First-principles data

compound & case & method & remark & result \\
\hline
dimerized silicon (100)-(2×1) with one Si–H bond per dimer atom & reaction Si-H* + SiH3(NSi2H6) → Si-NSi2H6* + SiH4 (ligand's swap with surface hydrogen), slab area 1.18 nm² per cell & r²SCAN+rVV10 & not checked against measurements; the saddle covers only part of the step & E$_a$ (from the adsorbed state) 1.69 eV; saddle-point energy relative to the reactant asymptote 1.24 eV; ΔE‡_rev (adsorbed products → TS) 1.55 eV; overall barrier height including desorption, max(E$_j$ − E$_i$) over all states i and later states j 1.69 eV \\
α-cristobalite SiO2(101) with 4.9 single silanols per nm² & etch step (*O)2SiCl2 + HF(g) → (*O)SiCl2F + *OH (HF breaking the Si-O back bond; once the site has reacted with 1 HCl), 1.63 nm² cell & HSE06-D3(BJ)//r²SCAN+rVV10 with a CCSD(T) cluster correction & r2SCAN+rVV10 missed its lab check on barriers & energy barrier from the adsorbed reactants to the transition state 1.86 eV; saddle-point energy relative to the separated-reactant asymptote 1.27 eV; E$_a$ (reverse) 1.19 eV \\